formula  space group  functional  result
HfZrTiNb intermetallic  P4mm  DFT-r2SCAN  DOS(EF) (with SOC) 1.25 per eV per atom; cohesion energy calculated with SO coupling 5.57 eV per atom
titanium tin vanadium sulfide TiSn₂V₂S₆  C2/m  DFT-r2SCAN  DOS(EF) (with SOC) 0.26 per eV per atom
La₄SbNSe₂  Cmcm  r2SCAN+rVV10  DOS(EF) (with SOC) 0.56 per eV per atom
Y₃Pt₁₂Zn intermetallic  P4/mmm  DFT-r2SCAN  DOS(EF) (with SOC) 0.71 per eV per atom; cohesion energy calculated with SO coupling 5.56 eV per atom
Hf₄C₂PS  P6̄m2  DFT-r2SCAN  DOS(EF) (with SOC) 0.33 per eV per atom; cohesion energy calculated with SO coupling 7.06 eV per atom
ScZrAu₄ intermetallic  P4/mmm  DFT-r2SCAN  DOS(EF) (with SOC) 0.28 per eV per atom
silver iridium bromide Ag₃IrBr₇  Cm  r2SCAN+rVV10  DOS(EF) (with SOC) 0.43 per eV per atom
HfZr3Si4  Pm  DFT-r2SCAN  DOS(EF) (with SOC) 0.21 per eV per atom; cohesion energy calculated with SO coupling 6.12 eV per atom